{"formula": "diffusion of the pair of substitutional Si and a vacancy on Ti sites along the Σ13 (510)[001] symmetric tilt grain boundary in rock-salt TiN", "xc": "DFT (r2SCAN)", "remark": "not checked against measurements; not relaxed in its magnetic state", "E_seg relative to the same defect in bulk TiN (negative = bound) [eV]": -1.37}